With r²SCAN+D4, we obtain for AsP (R3m) a shear modulus of 43 GPa and a Young's modulus of 100 GPa. With r2SCAN meta-GGA, we obtain for Cu₃Au₃Ta₂Te₈ (copper gold tantalum telluride) (R3m, #160) a shear modulus of 19 GPa and a Young's modulus of 48 GPa. Calculations on ordered OsTe₀.₇₅Se₁.₂₅ (P1, #1) with r²SCAN+rVV10 yield a shear modulus of 108 GPa and a Young's modulus of 265 GPa. With r2SCAN meta-GGA, we obtain for intermetallic LiZrNiIn (F-43m, #216) a shear modulus of 75 GPa and a Young's modulus of 184 GPa. With r2SCAN meta-GGA, we obtain for HfZrRu2 (Fm-3m) a shear modulus of 101 GPa and a Young's modulus of 259 GPa. Calculations on ThAsH (P-6m2, #187) with r2SCAN meta-GGA yield a shear modulus of 69 GPa and a Young's modulus of 170 GPa. Calculations on HfBeGe (hafnium beryllium germanide) (P-6m2, #187) with DFT (PBEsol) yield a shear modulus of 114 GPa and a Young's modulus of 272 GPa. With r2SCAN meta-GGA, we obtain for Mg₂Ti₃Rh₂AuIn₃ (I-4m2, #119) a shear modulus of 46 GPa and a Young's modulus of 122 GPa. With r²SCAN+U, we obtain for VO2F (Pmm2) a shear modulus of 20 GPa and a Young's modulus of 53 GPa. Calculations on Y2HfN3 (C2/m) with r2SCAN meta-GGA yield a shear modulus of 151 GPa and a Young's modulus of 364 GPa. Calculations on intermetallic TaMo₃ (Fm-3m, #225) with r2SCAN meta-GGA yield a shear modulus of 110 GPa and a Young's modulus of 288 GPa. Calculations on CsRb₃(SeH)₂I₂ (R3m, #160) with r²SCAN+rVV10 yield a shear modulus of 5 GPa and a Young's modulus of 14 GPa. Calculations on Ti₂O₂N (C2/m, #12) with DFT (PBEsol) yield a shear modulus of 107 GPa and a Young's modulus of 274 GPa. With r2SCAN meta-GGA, we obtain for Ti₄GeB₄N (P6₃/mmc, #194) a shear modulus of 166 GPa and a Young's modulus of 397 GPa. With r²SCAN+rVV10, we obtain for TaAs (P-6m2) a shear modulus of 116 GPa and a Young's modulus of 290 GPa. Calculations on LiHgAsS₄ (I-4, #82) with r²SCAN+rVV10 yield a shear modulus of 16 GPa and a Young's modulus of 42 GPa. With r2SCAN meta-GGA, we obtain for YRh4B4 (P42/nmc) a shear modulus of 103 GPa and a Young's modulus of 270 GPa. Calculations on LiNi4H5 (I4/m) with r2SCAN meta-GGA yield a shear modulus of 70 GPa and a Young's modulus of 183 GPa. Calculations on Mg₄InGa₃Sb₄Se₄ (Pm, #6) with r²SCAN+rVV10 yield a shear modulus of 22 GPa and a Young's modulus of 58 GPa. Calculations on intermetallic NiBe₂Al₄ (Cmcm, #63) with DFT (PBEsol) yield a shear modulus of 63 GPa and a Young's modulus of 160 GPa. With r²SCAN+rVV10, we obtain for KTlIn₂TeSe₃ (P2₁, #4) a shear modulus of 16 GPa and a Young's modulus of 41 GPa. With r2SCAN meta-GGA, we obtain for Bi2CdSe4 (Fd-3m) a shear modulus of 14 GPa and a Young's modulus of 40 GPa. Calculations on Fe3Co2Al (P-3m1) with r2SCAN meta-GGA yield a shear modulus of 99 GPa and a Young's modulus of 252 GPa. Calculations on Tl₂SmCl₅ (thallium samarium chloride) (Pnma, #62) with r²SCAN+rVV10 yield a shear modulus of 12 GPa and a Young's modulus of 32 GPa.